Task: estimate the r²SCAN+rVV10 result for amorphous Si$_{22.7}$Y$_{14.5}$O$_{54}$N$_{8.8}$ (remark: a learned potential made the glass).
Answer: harmonic heat capacity (100 K) 0.214 J/(g K), harmonic heat capacity (150 K) 0.331 J/(g K), harmonic heat capacity (200 K) 0.426 J/(g K), harmonic heat capacity (250 K) 0.502 J/(g K), harmonic heat capacity (300 K) 0.563 J/(g K) and harmonic heat capacity (400 K) 0.652 J/(g K)

Task: estimate the r²SCAN+rVV10 result for amorphous Ti-Nb-Ga-Zr-O (cation ratio Ti:Nb:Ga:Zr = 67:17:9:7) (remark: a learned potential made the glass).
Answer: harmonic heat capacity (500 K) 0.716 J/(g K) and harmonic heat capacity (600 K) 0.743 J/(g K)